crystal  symmetry  system  theory  bond distance r_Al–N (bond with the largest elongation, shear strain 0%) [Å]  bond distance r_Al–N (bond with the largest elongation, shear strain 1.4%) [Å]  bond distance r_Al–N (bond with the largest elongation, shear strain 3.5%) [Å]  bond distance r_Al–N (bond with the largest elongation, shear strain 7%) [Å]  bond distance r_Al–N (bond with the largest elongation, shear strain 10.5%) [Å]  bond distance r_Al–N (bond with the largest elongation, shear strain 14%) [Å]
AlN  F-43m, no. 216  in shear on (111) along [11-2], other stresses relaxed  r2SCAN meta-GGA  1.891  1.891  1.892  1.893  1.896  1.899